DFT results

* Pb<sub>3</sub>HfNb<sub>2</sub>O<sub>9</sub> (Cmmm, No. 65): PBE density of states within about 0.4 eV of the Fermi level 0.292 states/eV per atom
* Ni<sub>2</sub>GeSi (P2<sub>1</sub>/m, No. 11): LDA density of states within about 0.4 eV of the Fermi level 0.275 states/eV per atom
* ZrMo<sub>3</sub>N<sub>4</sub> (P-6m2, No. 187), P3m1 order with 6% unlike pairs: r2SCAN+rVV10 density of states within about 0.4 eV of the Fermi level 0.414 states/eV per atom, energy relative to the P-3m1 order 20.15 meV/atom
* Ti4Ni7Ge6 (Im-3m): PW91 (remark: doubtful) density of states within about 0.4 eV of the Fermi level 0.887 states/eV per atom